Simulation summary

Si-site Cd in C54 TiSi2 (25% Cd) was studied in DFT-HSE06, where its DOS within ~0.4 eV of EF equals 0.555 states/eV per atom.
Within DFT (LDA), a neutral Se vacancy in MoSSe (Pmma) (24-atom cell) is found to have a theoretical gap between the highest occupied and lowest unoccupied levels of 0.127 eV.